Calculated properties

formula, system, method, remark, "E_b (positive = bound) vs. 2 isolated interstitial H atoms 5.5 Å into a-La2O3, E_F at midgap of a-La2O3 [eV]"
"missing O atom with 2 H atoms added, near the boundary of amorphous La2O3 on amorphous SiO2", "a-La2O3 side of interface 1, d = 1.8 Å", HSE06, one site in one model; the defect moves or rebonds away from this site; a lower structure may be missing; the passivant doesn't stay bonded at the defect; an unsure charge correction; its depth differs with its charge; includes a wider rearrangement of the stack; not checked against measurements, -0.59